{"formula": "K3BiO3", "sg": "I-43m", "xc": "r²SCAN", "vibrational free energy F_vib at T = 50 K [meV atom⁻¹]": 39, "vibrational free energy F_vib at T = 100 K [meV atom⁻¹]": 35, "vibrational free energy F_vib at T = 200 K [meV atom⁻¹]": 16, "vibrational free energy F_vib at T = 298 K [meV atom⁻¹]": -13, "vibrational free energy F_vib at T = 600 K [meV atom⁻¹]": -142, "vibrational free energy F_vib at T = 1000 K [meV atom⁻¹]": -371}
{"formula": "CuCdAlTe₃", "sg": "Cm", "xc": "r2SCAN+rVV10", "vibrational free energy F_vib at T = 50 K [meV atom⁻¹]": 24, "vibrational free energy F_vib at T = 100 K [meV atom⁻¹]": 18, "vibrational free energy F_vib at T = 200 K [meV atom⁻¹]": -8, "vibrational free energy F_vib at T = 298 K [meV atom⁻¹]": -45, "vibrational free energy F_vib at T = 600 K [meV atom⁻¹]": -202, "vibrational free energy F_vib at T = 1000 K [meV atom⁻¹]": -470}